Compound & Space group & System & Theory & Remark & Result \\
\hline
Mg2PdO4 & Imma & - & a photovoltaic cell's simulation (drift-diffusion, with HSE06's gap and AMSET on r²SCAN's bands) & - & power conversion efficiency under lamp illumination 0.3 %; FF under lamp light 73 %; short-circuit responsivity under the lamp spectrum 4 mA/W; PV cell open circuit voltage under lamp irradiation 1.16 V \\
CdInLiTe₄Zn & I4̄ & light: lamp, lifetime: 1, gap: HSE06, bands: semilocal, shift: -0.07 & a photovoltaic cell's simulation (drift-diffusion from r²SCAN and HSE06, with an input set by hand) & with an input set by hand & power conversion efficiency under lamp illumination 29.8 %; PV cell open circuit voltage under lamp irradiation 0.83 V; short-circuit responsivity under the lamp spectrum 461 mA/W; FF under lamp light 78 % \\
In₁₂P₁₀S₃ & Cmc2₁ & - & a photovoltaic cell's simulation (drift-diffusion, with HSE06's gap and AMSET on r²SCAN's bands) & - & power conversion efficiency under lamp illumination 27.4 %; FF under lamp light 77 %; short-circuit responsivity under the lamp spectrum 471 mA/W; PV cell open circuit voltage under lamp irradiation 0.76 V \\